Computed values

Q: What does DFT-PBEsol give for Cu3TaSe2S2 [Cmm2, no. 35]?
A: The avg. distance from Se to its 4 NNs is 2.453 Å.

Task: estimate the DFT-PBE result for Cd2Zn2TeSe3 [Fmm2].
Answer: avg. distance from Se to its 4 NNs 2.600 Å

Q: What does DFT (LDA) give for Ge2Sb2Se3S2 [Cm, no. 8]?
A: The avg. distance from Se to its 4 NNs is 2.763 Å and the avg. distance from S to its 4 NNs is 2.692 Å.

Q: What does DFT-PBE give for Ag2As2S3Se3 [Cm]?
A: The avg. distance from Se to its 4 NNs is 2.643 Å.

Q: What does DFT-r2SCAN give for Ag4SeSO8 [F222, no. 22]?
A: The avg. distance from Se to its 4 NNs is 1.664 Å.

Q: What does DFT-r2SCAN give for Hg7Se2Te5 [Cm, no. 8]?
A: The avg. distance from Se to its 4 NNs is 2.714 Å.

Q: What does DFT-PBE give for In2S2Se [C2, no. 5]?
A: The avg. distance from Se to its 4 NNs is 2.764 Å.

Q: What does DFT-PBEsol give for Hg4Zn2Se3Te3 [Pm, no. 6]?
A: The avg. distance from Se to its 4 NNs is 2.614 Å.

Task: estimate the DFT-PBE result for Zn4Se3O [Amm2, no. 38].
Answer: avg. distance from Se to its 4 NNs 2.465 Å

Q: What does DFT-PBE give for Cd2HgZn2Se5 [Cm, no. 8]?
A: The avg. distance from Se to its 4 NNs is 2.613 Å.

Q: What does DFT-PBEsol give for Cd8SeSTe6 [Cm, no. 8]?
A: The avg. distance from Se to its 4 NNs is 2.666 Å and the avg. distance from S to its 4 NNs is 2.575 Å.

Q: What does DFT-PBE give for Mg4Zn4TeSe7 [Pm, no. 6]?
A: The avg. distance from Se to its 4 NNs is 2.552 Å and the avg. distance from Te to its 4 NNs is 2.695 Å.